Task: estimate the HSE12 result for a Te_I center (3-fold site) in ordered Cs0.4Li0.6I (C2/m, monoclinic) (20% Te).
Answer: calculated maximum gap around the Fermi energy 2.545 eV, calculated E_gap (HOMO-LUMO) 1.797 eV, net spin magnetization integrated over the cell 1 μB and highest spin moment of any atom 0.576 μB

Q: What does r2SCAN give for a Sn_Bi center in InBi (indium bismuthide) (P4/nmm, tetragonal) (1 in 16) (remark: doubtful: it relaxed to a cell whose proportions differ from the given one's by over 8%)?
A: The density of states within about 0.4 eV of the Fermi energy is 0.325 states/eV per atom.